Within r²SCAN+D3(BJ), ordered CuGa2AsSe1.5S0.5 in C2 is found to have a hole effective mass mh* harmonically averaged over directions of 0.175 m_e and a mixing energy relative to CuGa2AsSe2 and CuGa2AsS2 in the I-4m2 structure of 0.228 meV per atom. Sn2PbGe3Te6 in P1 was studied in GGA-PBEsol (remark: doubtful: the gap is so narrow that the bands may be inverted), where its hole effective mass mh* harmonically averaged over directions equals 0.346 m_e. ordered Lu2In0.5Ga0.5N3 in P2/m was studied in r²SCAN (remark: doubtful), where its hole effective mass mh* harmonically averaged over directions equals 0.585 m_e. Within r²SCAN, Cu2MgSnS2Se2 in C2 is found to have a hole effective mass mh* harmonically averaged over directions of 0.303 m_e. Within mBEEF, AuInTe2 in I-42m is found to have a hole effective mass mh* harmonically averaged over directions of 0.504 m_e. Cs2CaCd2S4 in C2/m was studied in GGA-PBEsol, where its hole effective mass mh* harmonically averaged over directions equals 0.767 m_e, its polycrystalline shear modulus in the Voigt-Reuss-Hill approximation equals 16.48 GPa, its polycrystalline Young's modulus (Hill) equals 41.66 GPa, its Hill-averaged Poisson ratio equals 0.264 and its longitudinal acoustic velocity (polycrystalline average) equals 3.440 km/s. Within EV93, Ca4TaSbN6 in C2 is found to have a hole effective mass mh* harmonically averaged over directions of 0.561 m_e. Cu2HgSiS4 in I-42m was studied in DFT-LDA, where its hole effective mass mh* harmonically averaged over directions equals 0.344 m_e, its polycrystalline shear modulus in the Voigt-Reuss-Hill approximation equals 32.19 GPa, its polycrystalline Young's modulus (Hill) equals 86.71 GPa, its elastic stiffness c11 equals 123.2 GPa and its elastic stiffness c12 equals 84.37 GPa. N2H8AtCl in F-43m was studied in r²SCAN, where its hole effective mass mh* harmonically averaged over directions equals 1.953 m_e, its maximum phonon frequency at Γ (simulation cell) equals 3289 cm^-1 and its mixing energy relative to NH4At and NH4Cl in the P-43m structure equals 27.04 meV per atom. K2TaBiO6 in Fm-3m was studied in TM (remark: doubtful), where its hole effective mass mh* harmonically averaged over directions equals 1.435 m_e. Within OFR2, Sr2CaSe3 in P-3m1 is found to have a hole effective mass mh* harmonically averaged over directions of 0.441 m_e. Within EV93, Sr2LaNbO6 in C2/m is found to have a hole effective mass mh* harmonically averaged over directions of 3.565 m_e. Within HSE, ordered Hg0.5Zn0.5Se0.625S0.375 in P1 is found to have a hole effective mass mh* harmonically averaged over directions of 0.262 m_e and a mixing energy relative to HgZnS2 and HgZnSe2 in the Pna21 structure of 2.133 meV per atom. Within optB86b-vdW, KRbBi2S4 in C2 is found to have a hole effective mass mh* harmonically averaged over directions of 2.863 m_e. ZnGaAlS2O2 in C2 was studied in HISS, where its hole effective mass mh* harmonically averaged over directions equals 0.664 m_e, its polycrystalline shear modulus in the Voigt-Reuss-Hill approximation equals 39.22 GPa, its polycrystalline Young's modulus (Hill) equals 100.6 GPa, its maximum phonon frequency at Γ (simulation cell) equals 724.8 cm^-1, its mixing energy relative to ZnGaAlS4 and ZnGaAlO4 in the I-4 structure equals 80.58 meV per atom and its Hill-averaged Poisson ratio equals 0.283. CsKPdO2 in C2/m was studied in TASK (remark: doubtful), where its hole effective mass mh* harmonically averaged over directions equals 1.891 m_e. Within BLYP, Ba2CdC3N6 in C2/m is found to have a hole effective mass mh* harmonically averaged over directions of 1.269 m_e. KCuCl2 in I-42d was studied in GGA-PBEsol, where its hole effective mass mh* harmonically averaged over directions equals 1.714 m_e, its polycrystalline shear modulus in the Voigt-Reuss-Hill approximation equals 8.35 GPa, its polycrystalline Young's modulus (Hill) equals 22.50 GPa, its elastic stiffness c11 equals 53.20 GPa and its elastic stiffness c12 equals 28.37 GPa. Ba2Ag5BiSe3S3 in Cm was studied in GGA-PBEsol, where its hole effective mass mh* harmonically averaged over directions equals 0.911 m_e, its polycrystalline shear modulus in the Voigt-Reuss-Hill approximation equals 19.93 GPa, its polycrystalline Young's modulus (Hill) equals 53.43 GPa, its maximum phonon frequency at Γ (simulation cell) equals 298.6 cm^-1, its mixing energy relative to Ba2Ag5BiS6 and Ba2Ag5BiSe6 in the C2/m structure equals 7.542 meV per atom and its Hill-averaged Poisson ratio equals 0.340. ThOsH6 in R-3m was studied in AK13, where its hole effective mass mh* harmonically averaged over directions equals 2.591 m_e. Zn3Sb6SeS2 in Cm was studied in vdW-DF3-opt2, where its hole effective mass mh* harmonically averaged over directions equals 0.124 m_e. Within r²SCAN+D3(BJ), As2SnSe5 in P1 is found to have a hole effective mass mh* harmonically averaged over directions of 0.921 m_e, a polycrystalline shear modulus in the Voigt-Reuss-Hill approximation of 7.22 GPa, a polycrystalline Young's modulus (Hill) of 18.15 GPa and a Hill-averaged Poisson ratio of 0.257. Within r²SCAN, Rb2Hg2TeSe in C2/m (remark: doubtful) is found to have a hole effective mass mh* harmonically averaged over directions of 1.608 m_e. Within mBJ, KLuO2 in R3m (remark: doubtful) is found to have a hole effective mass mh* harmonically averaged over directions of 1.865 m_e. Within r²SCAN, ordered Zn0.5Cd0.5AlGaO4 in C2/m (remark: doubtful) is found to have a hole effective mass mh* harmonically averaged over directions of 1.510 m_e. ordered Sn0.25Ge0.125Si0.625 in Pmm2 was studied in HSE, where its hole effective mass mh* harmonically averaged over directions equals 0.161 m_e, its polycrystalline shear modulus in the Voigt-Reuss-Hill approximation equals 52.44 GPa, its polycrystalline Young's modulus (Hill) equals 128.2 GPa, its Hill-averaged Poisson ratio equals 0.223, its hardness (Vickers, empirical estimate) equals 7.918 GPa and its longitudinal acoustic velocity (polycrystalline average) equals 6.101 km/s. Sc2SrSnO6 in R3 was studied in r²SCAN (remark: doubtful), where its hole effective mass mh* harmonically averaged over directions equals 2.449 m_e. Within r²SCAN+SOC, Cs2PdClBr3 in Amm2 is found to have a hole effective mass mh* harmonically averaged over directions of 3.341 m_e. Within PBEsol+SOC, Sr2MgBN3 in P4/mmm is found to have a hole effective mass mh* harmonically averaged over directions of 0.894 m_e. ordered HfS0.25Se1.75 in P3m1 was studied in optB86b-vdW, where its hole effective mass mh* harmonically averaged over directions equals 0.261 m_e. Within GGA-PBEsol, PbHg2MgTe2S2 in C2 (remark: doubtful) is found to have a hole effective mass mh* harmonically averaged over directions of 1.653 m_e. MgCdGe2BiAs3 in P1 was studied in HSE, where its hole effective mass mh* harmonically averaged over directions equals 0.091 m_e.